Calculated properties

Calculations on Ti substituting for Hf in HfZrCN (space group P3m1, no. 156) (substituted fraction x = 1/9) with optB88-vdW yield a DOS near EF (about ±0.4 eV) of 0.319 states/eV per atom.

With PBEsol, we obtain for a neutral Si vacancy (site 2 of 5) in SnSi5C6 (space group P3m1) (48-atom cell, from the pure elements) an E_f of 7.22 eV.

With LDA, we obtain for Y substituting for Ca in cesium calcium hydride (CsCaH3) (space group R-3m, no. 166) (-1% biaxial strain in the (111) plane (indexed on the ordered cell), 1 in 7) a computed largest gap near EF of 2.379 eV and a computed energy of the lowest unoccupied state relative to the highest occupied state of 0.000 eV.

Calculations on a neutral Cu vacancy defect in NiCu2 (space group Immm, no. 71) (27-site supercell, μ_Cu at the Cu-rich limit) with SevenNet-0 (machine-learned potential) yield an E_f of 0.98 eV.

Calculations on Ge2WCrTe6 (space group R3, no. 146) with PBE+D3(BJ) yield an a-axis length of 6.899 Å, a lattice parameter c of 19.09 Å, a volumetric mass density of 7.258 g/cm3, an average distance from each atom to its closest neighbor of 2.608 Å and a mean interlayer spacing ⟨d⟩ of 6.364 Å.

With PBEsol, we obtain for the (11-20) surface of InAlCTe (space group R3m, no. 160) (slab thickness = 3.9 Å) a computed lowest direct bandgap of 1.519 eV.

With MS2, we obtain for the (11-20) surface of Ga2AlP3 (space group P3m1, no. 156) (slab thickness = 5.7 Å) an IP of 5.74 eV.

With SevenNet-l3i5 (machine-learned potential), we obtain for HfCoNiSi2 (space group I-4m2) a B0 of 200 GPa.